Computed values

1. Li₃PrS₃ (space group No. 148), (0001) surface: r²SCAN γ_surf 0.38 J m-2
2. Sr₄Cd₃Si₅ (space group No. 194), (101̄2) surface: r²SCAN γ_surf 0.81 J m-2
3. Ba₅Bi₂O₂ (space group No. 9), (1 1 0) surface: r²SCAN γ_surf 0.49 J m-2
4. spinel Lu₂MgSe₄, (3 1 1) surface: r²SCAN+rVV10 γ_surf 0.85 J m-2
5. Cu₂ZnSnTe₂Se₂ (space group No. 1), (3 0 2̄) surface: r²SCAN+rVV10 (remark: may be polar) γ_surf 0.55 J m-2
6. Sr₃Ga₄O₉ (space group No. 2), (1 0 0) surface: r²SCAN γ_surf 0.73 J m-2
7. Ca₃GeN₃ (space group No. 148), (0001) surface: r²SCAN γ_surf 1.01 J m-2
8. Hf2TiO6 (space group Pbcn), (311) surface: r²SCAN γ_surf 1.31 J m-2
9. Mn₅Fe (space group No. 65), (1 1 1) surface: r²SCAN γ_surf 1.99 J m-2
10. Sc₃IrAl₃Si₂ (space group No. 189), (112̄1) surface: GGA-PBEsol γ_surf 1.71 J m-2
11. SrCa₃Mg₄Si₈O₂₄ (space group No. 3), (0 1 0) surface: r²SCAN+rVV10 γ_surf 1.24 J m-2
12. Er₃RuC₄ (space group No. 71), (1 1 4) surface: r²SCAN γ_surf 1.63 J m-2
13. Sc₆MnBi₂ (space group No. 189), (213̄0) surface, spin-restricted: GGA-PBEsol γ_surf 1.12 J m-2
14. Y₅Te₈ (space group No. 12), (1 1 1̄) surface: r²SCAN+rVV10 γ_surf 0.45 J m-2
15. AlSiCN (space group Pmn21), (110) surface: r²SCAN+rVV10 γ_surf 2.68 J m-2
16. ThHg₆ (space group No. 148), (213̄1) surface: r²SCAN γ_surf 0.45 J m-2
17. Li2BaMnV2O8 (space group P-3), (10-12) surface: r²SCAN+U γ_surf 0.78 J m-2
18. MnSn₂O₆ (space group No. 136), (1 0 0) surface: r²SCAN+U γ_surf 1.38 J m-2
19. Tb₂RhAl₃ (space group No. 194), (112̄2) surface: r²SCAN γ_surf 1.39 J m-2
20. CsPd₄Sb₁₂ (space group No. 204), (3 1 0) surface: r²SCAN γ_surf 0.46 J m-2
21. K4SnO4 (space group P-1), (101) surface: r²SCAN γ_surf 0.36 J m-2
22. Sr₂F₅ (space group No. 160), (101̄4) surface: r²SCAN (remark: may be polar) γ_surf 0.50 J m-2
23. NaSn₃Se₄ (space group No. 65), (2 2 1) surface: r²SCAN+rVV10 γ_surf 0.39 J m-2
24. Cu₂HgSnTe₂Se₂ (space group No. 5), (1 0 0) surface: r²SCAN+rVV10 γ_surf 0.40 J m-2
25. Y₅Au₂ (space group No. 15), (1 1 0) surface: r²SCAN γ_surf 1.23 J m-2
26. AgCdAlTe₃ (space group No. 21), (0 0 1) surface: r²SCAN γ_surf 0.29 J m-2
27. La4O4Se2S (space group Amm2), (101) surface: r²SCAN γ_surf 0.69 J m-2
28. γ-Y2Si2O7 (space group P21/c), (001) surface: r²SCAN γ_surf 1.40 J m-2
29. La₃Rh₄P₄ (space group No. 71), (1 0 3) surface: r²SCAN γ_surf 1.15 J m-2
30. hafnium oxide (HfO₂) (space group No. 29), (2 1 0) surface: r²SCAN γ_surf 1.57 J m-2
31. Ho₂Mg₃Ni₂ (space group No. 65), (1 1 1) surface, spin-restricted: r²SCAN γ_surf 1.03 J m-2
32. Th5Rh2 (space group C2/c), (201) surface: r²SCAN γ_surf 1.23 J m-2